Computed values

Pr2C2S (space group #15) by r²SCAN+rVV10 (remark: 4f moments left out) -> net magnetization 0.00 μB per atom
AgCu2AsS4 (space group I-42m), Cu vacancy by the study of a defect (r²SCAN, against HSE06's band edges) -> defect formation energy E_f (EF at midgap, most favorable chemical potentials) 0.03 eV